Calculated properties

crystal, symmetry, case, theory, remark, result
hexagonal molybdenum platinum telluride MoPtTe₄, #187, -, PET-OMAD-S (machine-learned potential), doubtful: it includes the strain energy of another functional's geometry, E_form -0.11 eV per atom
LiMgFeO3, Imm2, -0.75% uniaxial strain along [001], DFT (r2SCAN), -, lattice constant a 2.957 Å; unit-cell edge length b 4.082 Å; c-axis lattice parameter 8.854 Å; D_calc 4.198 g/cc; nearest-neighbor distance averaged over all atoms 2.036 Å; shortest O–neighbor distance in the first coordination shell 2.024 Å
cubic rubidium palladium hydride Rb₂PdH₆, #225, -1% (001) biaxial strain, hybrid DFT (HSE06), -, calculated VBM–CBM gap 4.49 eV
orthorhombic Ti-W compound TiW₄, #69, -, DFT (PBEsol), -, electronic density of states near the Fermi level (within about 0.2 eV) 0.680 states/eV per atom